Calculated properties

Q: What does DFT (r2SCAN) give for the (010) surface of WMo in Cmmm?
A: The surface energy is 3.27 J m-2.